Calculated properties

Q: What does PBEsol give for ZrAuAgZn (Imm2)?
A: The volume is 17 Å³/atom.

Q: What does r2SCAN give for Al2GaB2Sb5 (R3m)?
A: The lowest optical phonon at the zone centre (negative if imaginary) is 40.02 cm⁻¹.

Task: estimate the PBEsol result for AuYBaTe3 (P21/m).
Answer: lowest optical phonon at the zone centre (negative if imaginary) 21.74 cm⁻¹

Q: What does PBEsol+D3(BJ) give for Na3Sr2CaAsSb2 (Amm2)?
A: The mean electron effective mass is 0.25 m_e.

Task: estimate the HSE06 result for Y6InSnC2 (Fm-3m).
Answer: formation energy -0.8 eV/atom

Task: estimate the PBEsol result for ZnMnBaF6 (P312).
Answer: lowest optical phonon at the zone centre (negative if imaginary) 61.82 cm⁻¹

Q: What does PBEsol give for Ga4Te3SSe2 (Cm) (remark: doubtful: the cell and its end members may not have kept one structure)?
A: The energy of mixing from Ga2S2Se and Ga2Te2Se in the I41md structure is 4.854 meV/atom.

Q: What does SevenNet-0 (machine-learned potential) give for HfNb8 (I4/mmm) (remark: without LO-TO splitting)?
A: The highest zone-center phonon frequency is 153 cm-1.